Calculated properties

Crystal & Symmetry & Case & expt. & Functional & Computed lowest direct bandgap [eV] \\
\hline
(100) YCuOSe surface & P4/nmm & 5.8 Å film & bulk YCuOSe (P4/nmm): optical gap 2.58 eV (polycrystal, bulk) & HISS & 1.471 \\
Cd$_2$OSe & I$\bar{4}$2d & - & - & HSE06 hybrid DFT & 0.833 \\
ordered CdS$_{0.4}$Se$_{0.6}$ & R3m & - & - & HISS & 1.919 \\
(110) Tl$_2$GeF$_6$ surface & Fm$\bar{3}$m & 12.0 Å film & - & HSEsol & 5.985 \\